Simulation summary

decomposition of adsorbed CHCHCCH to adsorbed C2H2 and adsorbed CHC on the Ir(100) surface was studied in harmonic transition-state theory on RPBE//rev-vdW-DF2, where its log10 k_fwd (s⁻¹) at 200 °C equals 1.0, its log10 k_fwd (s⁻¹) at 300 °C equals 3.2, its log10 k_fwd (s⁻¹) at 400 °C equals 4.7 and its log10(k_rev/s⁻¹) at 300 °C, per site at unit coverages equals -0.5.